Task: estimate the r2SCAN on r2SCAN+rVV10 geometries result for an O atom (bonded to H and C) of intact adsorbed EtCOOH on Al2O3(0001) (α phase, clean surface) (adsorbed at an areal density of 0.73/nm²) (remark: at best metastable, as a reacted form is lower; less sure, as electrons probably drifted into a level that the hole pulls down).
Answer: Bader atomic charge q(O) in the core-hole final state, hole charge counted -0.73 e and adsorbate Bader electron gain in the core-hole state (overstates charge transfer) 0.19

Task: estimate the r2SCAN on r2SCAN+rVV10 geometries result for a surface O atom (bonded to H and Si, and to Ga of the adsorbate; donating an H bond to O; 0.2 Å below the adsorbate-free surface's top heavy atom) beside intact adsorbed GaMe3 on α-cristobalite SiO2(101) with 4.9 single silanols per nm² (coverage 0.61 per nm²).
Answer: ground-state q_Bader(O) -1.49 e and Bader atomic charge q(O) in the core-hole final state, hole charge counted -0.91 e

Task: estimate the DFT (r2SCAN) result for a Si-on-Zr substitution in monoclinic ZrO2 (P2_1/c) (charge state 0).
Answer: q_Bader(O) for one atom 1.6 Å from the defect center -1.50 e, ⟨q_Bader⟩ over 3 O atoms at 1.7 Å from the defect centre -1.49 e, q_Bader(O) for one atom 2.8 Å from the defect center -1.30 e, q_Bader(Zr) for one atom 2.9 Å from the defect center 2.64 e, ⟨q_Bader⟩ over 2 O atoms at 3.0 Å from the defect centre -1.29 e and q_Bader(Zr) for one atom 3.1 Å from the defect center 2.66 e

Task: estimate the r2SCAN on r2SCAN+rVV10 geometries result for a surface O atom (bonded to Ga and In; accepting an H bond from N; 1.2 Å below the adsorbate-free surface's top heavy atom) beside reacted ZrCp(NMe2)3 (turned into C11H24N3Zr (with H from the slab, on Ga and O)) on amorphous InGaZnO4 with 6.9 OH per nm² (coverage 0.86 per nm²) (remark: one small patch, and a learned potential made the glass; the surface is metastable, as it has a lower form; other products may be lower).
Answer: ground-state q_Bader(O) -1.27 e and Bader atomic charge q(O) in the core-hole final state, hole charge counted -0.77 e

Q: What does DFT (r2SCAN) give for a defect pair of a Sn-on-Hf substitution and the N interstitial in monoclinic HfO2 (charge +3, atom: O with 1 N at 1.43 Å and 3 Hf at 2.31 to 2.36 Å, 1.4 Å from the defect)?
A: The O Bader charge q (ground state) is -0.88 e and the shift in the QTAIM atomic charge of O from its value in the defect-free crystal is 0.47 e.